| Compound | System | Method | Remark | Result |
|---|---|---|---|---|
| monoclinic hafnium oxide | complex formed by Si at the Hf position and Si at the Hf position, net spin 0 μB at charge 0 and 1 μB at charge -1 | HSE06 | one charge is never the lowest (negative U); one vibration describes it poorly; the host also self-traps holes; such values missed their lab check | PL band width W(0 K) for hole capture by the -1 state 0.45 eV |
| rock-salt lead selenide | As at the Pb position, in the growth that favours it most, with chemical potentials relative to the elements of 0 eV for As and -1.1 eV for Pb | r2SCAN+rVV10 with HSE06 band edges + a hydrogenic model with r2SCAN's band mass | not checked against measurements | formation energy E_f of the defect with charge 0 for a Fermi level at the top of the valence band 1.06 eV |
| HBr-adsorbed bixbyite In2O3(111) (5.1 HBr/nm², initially bare) | 1.78 nm² cell | r2SCAN+rVV10 | a rebuilt layer, which a real surface needn't reach; from a provisional projection | avg. ICOHP(In–O) before modification (intact back bonds, lifted surface In bound to 2 added Br) -4.16 eV; mean ICOHP per surviving In–O back bond on the modified surface (lifted surface In bonded to 2 of the added Br atoms) -3.46 eV |
| gas-phase dissociative electron capture by ScCl2(NiPr2) producing the rearrangement ion [ScCl(NiPr2)]⁻ and a free Cl atom | - | r2SCAN-D4//ωB97X-D3(BJ) | not checked against measurements | thermochemical threshold E_th(0 K) 4.63 eV |
| adsorbate-free NiAl(110) | ordered monolayer of the alkyne C6H10 (R-C≡CH → RCC* + ½ H2, R = butyl), 4.33 molecules per nm², 1 per cell | rev-vdW-DF2 | this kind of calculation missed its lab check | monolayer thickness (top atom of the uncoated surface to top atom of the molecules, excluding H) 5.6 angstrom |
| the reaction CH3NH2* → CH3NH* + H* on Al/Cu-terminated θ-CuAl2(101) | - | harmonic transition-state theory on rev-vdW-DF2 | this method missed its lab check on barriers | log10(k_1/s⁻¹), forward step, T = 200 °C 4.6; log10(k_1/s⁻¹), forward step, T = 300 °C 6.0; log10(k_1/s⁻¹), forward step, T = 400 °C 7.1; base-10 logarithm of the per-site reverse rate constant in s⁻¹ at 300 °C and unit coverages 3.0; log10 of the reaction probability per incident gas molecule at 300 °C -1.7 |
| CO on Si(111) whose top Si atoms each carry one F | coverage 0.87 per nm², intact | RPBE-D3//r2SCAN+rVV10 | not checked against measurements; an idealized termination | electronic adsorption energy ΔE_ads, exothermic negative -0.09 eV |
| oxygen interstitial near the heterointerface of an amorphous HfO2 film on amorphous InGaZn4O7 | 1.6 Å into the amorphous HfO2 from interface 2, bonded to 1 O at charge +2, bonded to 1 Hf + 1 In + 2 Zn at charge -2 | HISS | one site in one model; its depth differs with its charge; the same calculation in HSE06 missed its lab check | Hubbard U of the defect level, U_eff, with q = +1 as the middle charge state 1.11 eV |
| SiH3N(CH3)2* → N(CH3)2* + SiH3* on the Sc/Si-terminated ScSi(010) surface (lattice parameters c < a < b) | - | harmonic transition-state theory on rev-vdW-DF2 | this method missed its lab check on barriers; the saddle has no imaginary mode on a rigid slab | log10(k_1/s⁻¹), forward step, T = 200 °C 10.9; log10(k_1/s⁻¹), forward step, T = 300 °C 11.5; log10(k_1/s⁻¹), forward step, T = 400 °C 12.0; base-10 logarithm of the per-site reverse rate constant in s⁻¹ at 300 °C and unit coverages 8.0; log10 of the reaction probability per incident gas molecule at 300 °C 0.0 |
| uncovered β-Ga2O3 (010) surface | ordered monolayer of the phosphonic acid C8H19O3P (R-PO(OH)2 → RPO3H* + H*, R = octyl, H* on a surface anion), 4.37 molecules per nm², 3 per cell | r2SCAN+rVV10 on rev-vdW-DF2 geometries | this kind of calculation missed its lab check; such changes were mostly too negative; protons moved, so the layer isn't quite the equation's product | Φ_coated − Φ_uncoated (step in E_vac at zero band bending) -1.10 eV |
| single-layer SnS sheet with the SnS-type lattice | at +4% biaxial strain, in a form that is relaxed from a start with the two planes slid opposite ways, and the metals close together between the chalcogens, on the polar form's lattice | r2SCAN+rVV10 | not checked against measurements | energy relative to the polar phase 278.34 meV per 4-atom cell |
| reaction MoCpN* + H* → MoN* + CpH* on Mo/N-terminated β-Mo2N(001) | - | optB88-vdW//rev-vdW-DF2 | the same calculation in rev-vdW-DF2 missed its lab check; only an estimate, as no saddle converged | E_act vs. separately adsorbed reactants 2.53 eV |